Computed values

bare Si(100) p(2×2) surface with tilted dimers, surface Si atom (bonded to 3 Si, and to C of the adsorbate; 0.3 Å below the adsorbate-free surface's top heavy atom; one of 2 alike) beside intact adsorbed benzotriazole, coverage 0.85 per nm² by HSE06 ΔSCF on r2SCAN+rVV10 geometries (remark: its lab check passed, but had no case like this) -> Si 2p3/2 core-level binding energy (CLBE, from the surface's pre-adsorption vacuum level, aligned to one measured peak) 104.48 eV, ΔBE(Si 2p3/2) vs. the substrate peak 0.19 eV